Simulation summary

Calculations on a nearest-neighbor As_N–B_Ga pair in hexagonal gallium nitride (charge 0, Cs symmetry) with PBEsol at r2SCAN's lattice yield an average distance between the defect B atom and 3 neighboring N atoms of 1.629 Å. With r²SCAN, we obtain for a nearest-neighbor B_Al–Zr_Al pair in 2H-aluminum nitride (charge +1, C1 symmetry) (remark: the structure may be metastable in r2SCAN; the defect has a further local mode, which wasn't calculated) an average distance between the defect B atom and 3 neighboring N atoms of 1.658 Å and a total spin magnetic moment of 0 Bohr magnetons.